DFT results

hexagonal Al5Ba3 in P6_3/mmc, hexagonal, neutral Vac_Al (10-fold site), 32-atom supercell, Al-rich conditions / r2SCAN+D3(BJ) / formation energy E_f 1.73 eV
Ti2AgAl3 in R-3m, neutral He interstitial, 24-atom cell, from the pure elements / MS-PBEl (remark: doubtful: it includes the strain energy of another functional's geometry) / formation energy E_f 2.98 eV
cubic Zn3Zr in Pm-3m, cubic, neutral Vac_Zn, 32-atom supercell, Zr-rich conditions / DFT-PBEsol / formation energy E_f 1.40 eV
monoclinic KLiMgO2 in C2/m, monoclinic, neutral Vac_O (5-fold site), 30-site supercell, all Δμ = 0 relative to the elemental phases / SCAN (remark: doubtful: it includes the strain energy of another functional's geometry) / formation energy E_f 7.02 eV
Ti3VC2 in P63/mmc, neutral N interstitial, 48-atom cell, from the pure elements / MACE-MPA-0 (machine-learned potential) (remark: doubtful: the cells may differ in a second way, such as a distortion that only some of them made, so their differences needn't come from the stated change) / formation energy E_f -3.73 eV
Zr3CoPtNiAl3 in P3, neutral Zr vacancy, 27-atom cell, from the pure elements / DFT-PBEsol / formation energy E_f 3.70 eV
tetragonal Ge2Ir2La in P4/nmm, tetragonal, neutral Vac_Ge (4-fold site), 30-site supercell, all Δμ = 0 relative to the elemental phases / DFT-r2SCAN / formation energy E_f 2.08 eV
orthorhombic GeSi3VW in Amm2, orthorhombic, neutral Ge_Si (next to 3 Ge, 2 Si, 2 V and 3 W), 36-site supercell, all Δμ = 0 relative to the elemental phases / DFT-HSE06 (remark: doubtful: it includes the strain energy of another functional's geometry) / formation energy E_f 0.61 eV
Ti4WC4N in R-3m, neutral W vacancy, 40-atom cell, from the pure elements / MACE-MPA-0 (machine-learned potential) / formation energy E_f 4.93 eV
orthorhombic LiO6ScTi2 in Pmc2_1, orthorhombic, neutral Vac_Li, 40-site supercell, all Δμ = 0 relative to the elemental phases / DFT-PBEsol / formation energy E_f 5.01 eV
tetragonal Co5Pt2Rh in I4/mmm, tetragonal, neutral Vac_Rh, 32-site supercell, all Δμ = 0 relative to the elemental phases / r2SCAN+rVV10 (remark: doubtful: it includes the strain energy of another functional's geometry) / formation energy E_f 1.86 eV
CaPt5Sb in P-1, neutral Pt vacancy (12-fold site), 42-atom cell, from the pure elements / MACE-MPA-0 (machine-learned potential) / formation energy E_f 0.61 eV
trigonal GaIn7Se5Te3 in P3m1, trigonal, neutral Te_In (site 2 of 7), 48-site supercell, all Δμ = 0 relative to the elemental phases / r2SCAN+rVV10 (remark: doubtful: it includes the strain energy of another functional's geometry) / formation energy E_f 2.15 eV
Ti5MoZn4 in P4/mmm, neutral Zn-on-Ti antisite (site 2 of 3), 40-atom cell, from the pure elements / DFT-r2SCAN / formation energy E_f 0.47 eV
orthorhombic N6NbTi3Zr2 in Pmm2, orthorhombic, neutral Vac_Zr (site 2 of 2), 48-site supercell, all Δμ = 0 relative to the elemental phases / PET-OMAD-S (machine-learned potential) / formation energy E_f 3.51 eV
cubic InLaMgSc in F-43m, cubic, neutral O_i, 32-site supercell, all Δμ = 0 relative to the elemental phases / MACE-MPA-0 (machine-learned potential) / formation energy E_f -4.49 eV